Calculated properties

| Compound | Space group | Functional | Result |
|---|---|---|---|
| CaZnO2 | Pna21 | r²SCAN | one-dimensional rms displacement of Ca atoms at 0 K 0.052 Å; one-dimensional rms displacement of Zn atoms at 0 K 0.044 Å; one-dimensional rms displacement of O atoms at 0 K 0.060 Å |
| Li2Sr6Cr2ON8 | P-1 | r²SCAN | highest lattice vibrational frequency 862 cm-1; first moment of the normalized phonon density of states 345 cm-1; Debye characteristic temperature from the first moment of the phonon spectrum 663 K; largest gap in the phonon spectrum 154 cm-1; zero-point energy (ZPE) 64.2 meV/atom; specific heat at constant volume at 298 K 0.475 J/(g K) |
| Ba2Gd(BO3)2Cl | P2_1/m | r²SCAN | volume per atom 16.3 A^3/atom |
| zinc manganese chromium sulfide (ZnMnCrS4) | Imma | r²SCAN | root-mean-square displacement of chromium atoms along a at 298 K 0.080 Å; RMS atomic displacement (Cr, b axis, 298 K) 0.076 Å; 298 K rms displacement ⟨u_c²⟩^(1/2) of chromium atoms 0.082 Å; root-mean-square displacement of sulfur atoms along a at 298 K 0.088 Å; RMS atomic displacement (S, b axis, 298 K) 0.086 Å; 298 K rms displacement ⟨u_c²⟩^(1/2) of sulfur atoms 0.090 Å |